AuIn3, thin (100)-oriented layer, about 10 Å thick, with Sn for the outermost In
functional: HISS+SOC
work function: 4.39 eV

ScPd2In7 in I4/mmm, (100) surface, 9.0 Å film
functional: r²SCAN+SOC
work function: 4.37 eV

VRh5, thin (010)-oriented layer, about 11 Å thick
functional: r²SCAN
work function: 4.65 eV

ScCo(110) in Pm-3m, 6.5 Å film
functional: HSE
remark: doubtful
work function: 3.88 eV

La3In2Ge(10-10) in P-3m1, 9.3 Å film
functional: AM05
work function: 2.58 eV

YAuBi2(101) in P4/nmm, 8.3 Å film
functional: HSEsol
work function: 4.28 eV

V3Cu2 in I4/mmm, (001) surface, 13.7 Å film
functional: BLYP
work function: 3.91 eV

PdAu2 in R-3m, (10-11) surface, 8.6 Å film
functional: HSE
work function: 4.97 eV

HfBiTe in R-3m, sheet, 1 layer
functional: mBEEF
remark: doubtful
work function: 4.85 eV

Mg2Zn3Al2 in C2/m, (010) surface, 10.2 Å film
functional: HSE
work function: 4.18 eV

SrCuGe(110) in I4_1md, 7.6 Å film
functional: GGA-PBEsol
work function: 3.42 eV

Hf2CSi(11-20) in P6_3/mmc, 8.1 Å film
functional: r²SCAN
work function: 3.40 eV